Calculated properties

Task: estimate the DFT (r2SCAN) result for Rh$_6$ZnIn$_5$ (space group Cmmm).
Answer: bulk modulus K 175 GPa

Q: What does r2SCAN+U, with faces that a learned potential relaxed and DFT didn't give for α-manganese(II) molybdate (space group C2/m)?
A: The 5 nm particle formation energy from slabs optimized with a machine learning potential rather than DFT is -1.997 eV/atom.

Q: What does DFT (r2SCAN) give for the (11-3) facet of Sr$_2$TmTaO$_6$ (space group P2$_1$/c)?
A: The surface energy σ is 1.34 J/m2.

Q: What does r2SCAN+rVV10 give for Y$_5$CuTe$_4$ (space group I4/m)?
A: The atomic volume is 28.1 A^3/atom.

Q: What does r2SCAN+rVV10 give for CrOF (space group Pmmn)?
A: The atomic volume is 10.7 A^3/atom.

Q: What does DFT (r2SCAN) give for NbRhSi (space group Pnma)?
A: The average energy of a set of vacancies is 2.75 eV.

Task: estimate the DFT (r2SCAN) result for the (01-11) surface of Ta3MnFe8 (space group P3m1).
Answer: surface energy σ 2.81 J/m2

Task: estimate the hybrid DFT (HSE06) result for BiWSbO$_6$ (space group C2).
Answer: calculated band gap 2.34 eV